Q: What does HISS give for an O vacancy with Mg in place of Hf beside it near the interface of monoclinic HfO2(001) on amorphous SiO2 (0.2 Å into the monoclinic HfO2 from interface 1) (remark: one site in one model; a nearby site is lower; a lower state of another sort isn't counted; the same calculation in HSE06 missed its lab check)?
A: The ε(0/-2) − E$_{VBM}$ (monoclinic HfO$_2$) is 4.70 eV.